Computed values

## ordered Rb1.5KLi0.5P (R-3m)
PET-OMat-S+D3(BJ) (machine-learned potential) results
lowest optical phonon at the zone centre (negative if imaginary): -29.96 cm⁻¹

## C4H5BrN2O (P-1), at 1 gigapascals
r2SCAN+D3(BJ) results
lowest optical phonon at the zone centre (negative if imaginary): 39.42 cm⁻¹

## GeSi5 (P-3m1), +2% [0001] uniaxial strain
GFN1-xTB (tight binding) results
lowest optical phonon at the zone centre (negative if imaginary): 49.28 cm⁻¹

## BaSrPb (P4/nmm)
HSE06 results
lowest optical phonon at the zone centre (negative if imaginary): 31.95 cm⁻¹